DFT results

WRh3 (P63/mmc), Sn substituting for W, 16.7% Sn | HSE06 | DOS within ~0.4 eV of EF 0.519 states/eV per atom
Mg3Y3PdGa2 (P31m, #157), neutral Ga-on-Mg antisite defect (GaMg), cell size N_atoms = 27 | HSE06 | DOS within ~0.4 eV of EF 0.479 states/eV per atom